| crystal | case | theory | remark | log10 of the net turnover frequency in s⁻¹ at 150 °C, neglecting competing reactions | log10 of the net turnover frequency in s⁻¹ at 250 °C, neglecting competing reactions | log10 of the net turnover frequency in s⁻¹ at 350 °C, neglecting competing reactions |
|---|---|---|---|---|---|---|
| clean (100) surface of TiN | reaction [C5H4N]* + Hf(NMe2)4 → NMe2* + [C5H4N]Hf(NMe2)3* (Hf(NMe2)4 = tetrakis(dimethylamido)hafnium) at a full inhibitor layer of pyridine (bound by pyridine → C5H4N* + ½ H2; 4.5 per nm²), less one molecule per cell,, 1.78 nm² cell, gas at 10 Pa | transition-state theory on rev-vdW-DF2//r²SCAN+rVV10 | not checked against measurements; from a constrained structure, not a true saddle; its electronic state is in doubt; the final products' energy is unknown; with estimated vibrations | -42.1 | -35.5 | -30.9 |
| amorphous HfO2 with 6.7 OH per nm² | reaction O-H* + HfCl4 → O-HfCl3* + HCl at a full inhibitor layer of HCOOH (bound by HCOOH + OH* → CHO2* + H2O; 6.7 per nm²), less one molecule per cell,, 1.19 nm² cell, gas at 10 Pa | transition-state theory on rev-vdW-DF2//r²SCAN+rVV10 | not checked against measurements; from a constrained structure, not a true saddle; one patch of a glass that a learned potential made; other bonds change too; with estimated vibrations | -16.2 | -13.3 | -11.4 |
| OH-covered Cu2O(100) (5.6 bridging OH per nm²), a model for native Cu oxide | reaction O-H* + Ru(tmm)(CO)3 → O-Ru(CO)3(tmm·H)* (Ru(tmm)(CO)3 = tricarbonyl(trimethylenemethane)ruthenium) at a full inhibitor layer of aniline (bound by aniline + OH* → C6H6N* + H2O; 4.2 per nm²), 1.43 nm² cell, gas at 10 Pa | transition-state theory on HSE06-D3(BJ)//r²SCAN+rVV10 | not checked against measurements; from a constrained structure, not a true saddle; the final products' energy is unknown; with estimated vibrations | -48.7 | -39.5 | -33.3 |
| amorphous Si3N4 with 4.3 NH2 and 4.3 NH per nm² | reaction N-H* + Ru(EtCp)2 → N-Ru(EtCp)* + EtCpH (Ru(EtCp)2 = bis(ethylcyclopentadienyl)ruthenium) at a full inhibitor layer of butanoic acid (bound by nPrCOOH + NH2* → C4H7O2* + NH3; 4.3 per nm²), 1.16 nm² cell, gas at 10 Pa | transition-state theory on optB88-vdW//r²SCAN+rVV10 | not checked against measurements; from a constrained structure, not a true saddle; its edge-sharing tetrahedra may be unusually reactive; one patch of a glass that a learned potential made; the final products' energy is unknown; the slab has a lower form; with estimated vibrations | -62.9 | -51.2 | -43.2 |